DFT results

HfWN2 in P-6, Mo incorporated on the W sublattice (Mo_W) (3-fold site), Mo doping level: 16.7%
functional: BLYP
density of electronic states g(E) within roughly 0.4 eV on either side of the Fermi level: 0.167 states/eV per atom

PuNi2Si2 in I4/mmm, W incorporated on the Pu sublattice (W_Pu), 1 in every 8 substituted
functional: PBEsol
density of electronic states g(E) within roughly 0.4 eV on either side of the Fermi level: 1.524 states/eV per atom
spin polarisation near the Fermi level: 6.93 %
net magnetic moment of the simulation cell (spin only): 6.468 Bohr magnetons
maximum local spin moment: 4.670 Bohr magnetons

La2Au3Zn4Ga in P-4m2, In incorporated on the Zn sublattice (In_Zn) (site 1 of 3), 1 in every 16 substituted
functional: r²SCAN+SOC
density of electronic states g(E) within roughly 0.4 eV on either side of the Fermi level: 0.565 states/eV per atom

Cu2GaAl3 in P-4m2, Co incorporated on the Cu sublattice (Co_Cu), 1 in every 8 substituted
functional: r²SCAN+rVV10+SOC
density of electronic states g(E) within roughly 0.4 eV on either side of the Fermi level: 0.327 states/eV per atom

RaAs3 in C2/m, Cs incorporated on the Ra sublattice (Cs_Ra), 1 in every 8 substituted
functional: MS0
density of electronic states g(E) within roughly 0.4 eV on either side of the Fermi level: 0.121 states/eV per atom

Ti2TaSi5Ge in P1
functional: r²SCAN+D3(BJ)
density of electronic states g(E) within roughly 0.4 eV on either side of the Fermi level: 0.288 states/eV per atom
Ti2TaGe6–Ti2TaSi6 mixing energy (C222 endmembers as reference): 10.52 meV atom⁻¹

rock salt indium phosphide in Fm-3m, Al incorporated on the In sublattice (Al_In), 1 in every 16 substituted
functional: PBEsol
density of electronic states g(E) within roughly 0.4 eV on either side of the Fermi level: 0.499 states/eV per atom

Hf4Co7Ge3Si3 in R3m, neutral Hf vacancy (V_Hf) (12-fold site), supercell size: 34 atoms
functional: HSE06
density of electronic states g(E) within roughly 0.4 eV on either side of the Fermi level: 0.256 states/eV per atom

FeMnPtPd2Ni3 in Pm
functional: r²SCAN+rVV10
density of electronic states g(E) within roughly 0.4 eV on either side of the Fermi level: 0.727 states/eV per atom
spin polarisation near the Fermi level: -56.83 %
maximum local spin moment: 3.856 Bohr magnetons
FePt2Pd2Ni3–FeMn2Pd2Ni3 mixing energy (P2/m endmembers as reference): 6.897 meV atom⁻¹

V6IrAl in Pm-3, Ag substituting for Ir, 1 in 4
functional: MS0
density of electronic states g(E) within roughly 0.4 eV on either side of the Fermi level: 0.951 states/eV per atom

Mg3AuZn2 in P4/mmm, Cd substituting for Zn, 1 in 8
functional: optPBE-vdW
density of electronic states g(E) within roughly 0.4 eV on either side of the Fermi level: 0.312 states/eV per atom

hexagonal close-packed nickel, substitutional Zn impurity (Zn_Ni), 1 in every 36 substituted
functional: r²SCAN+rVV10
density of electronic states g(E) within roughly 0.4 eV on either side of the Fermi level: 1.385 states/eV per atom
spin polarisation near the Fermi level: -76.61 %
maximum local spin moment: 0.739 Bohr magnetons

CaMgLaAg in P4mm, neutral Ca vacancy (V_Ca), supercell size: 32 atoms
functional: HSE06
density of electronic states g(E) within roughly 0.4 eV on either side of the Fermi level: 0.677 states/eV per atom

SrPtGa in P-6m2, neutral interstitial N (N_i), supercell size: 24 atoms
functional: r²SCAN
density of electronic states g(E) within roughly 0.4 eV on either side of the Fermi level: 0.481 states/eV per atom

Fe7PtNi6 in P4/mmm, Mn incorporated on the Fe sublattice (Mn_Fe) (site 1 of 4), Mn doping level: 14.3%
functional: r²SCAN
density of electronic states g(E) within roughly 0.4 eV on either side of the Fermi level: 0.617 states/eV per atom
spin polarisation near the Fermi level: -49.95 %
net magnetic moment of the simulation cell (spin only): 24.85 Bohr magnetons
maximum local spin moment: 3.531 Bohr magnetons

HfZr2CN2 in I4/mmm, O incorporated on the C sublattice (O_C), 1 in every 5 substituted
functional: PBEsol
density of electronic states g(E) within roughly 0.4 eV on either side of the Fermi level: 0.299 states/eV per atom

Hf2Zr2Ti3N7 in R3m
functional: LDA
density of electronic states g(E) within roughly 0.4 eV on either side of the Fermi level: 0.363 states/eV per atom

4Hc-TaSe2 in P63mc, Sn substituting for Ta (site 1 of 2), 1 in 12
functional: HSE06+D3(BJ)
density of electronic states g(E) within roughly 0.4 eV on either side of the Fermi level: 0.530 states/eV per atom

Ta2MoWIr6Co6 in Imm2
functional: vdW-DF-cx
remark: doubtful: the result may owe much to the strain of another method's geometry
density of electronic states g(E) within roughly 0.4 eV on either side of the Fermi level: 0.757 states/eV per atom

Ti2CoNi3Al10 in Amm2
functional: HSE12s
density of electronic states g(E) within roughly 0.4 eV on either side of the Fermi level: 0.233 states/eV per atom
TiNi2Al5–TiCo2Al5 mixing energy (I4/mmm endmembers as reference): 7.615 meV atom⁻¹

B2 RhAl in #221, Bi dopant on an Al site, 1 out of 16
functional: r²SCAN
density of electronic states g(E) within roughly 0.4 eV on either side of the Fermi level: 0.470 states/eV per atom

Ti3Ge in Pm-3n, neutral Ti vacancy (V_Ti), supercell size: 32 atoms
functional: r²SCAN
density of electronic states g(E) within roughly 0.4 eV on either side of the Fermi level: 1.259 states/eV per atom

Cu2CdSnSe2Te2 in Fmm2, I incorporated on the Te sublattice (I_Te), 1 in every 8 substituted
functional: r²SCAN
remark: doubtful: the average over energy may be far from the value at the Fermi level itself, and can even change the other way
density of electronic states g(E) within roughly 0.4 eV on either side of the Fermi level: 0.150 states/eV per atom

Pd2Ag5 in P-1, neutral Ag vacancy (V_Ag) (next to 6 Ag and 6 Pd), supercell size: 28 atoms
functional: r²SCAN
density of electronic states g(E) within roughly 0.4 eV on either side of the Fermi level: 0.272 states/eV per atom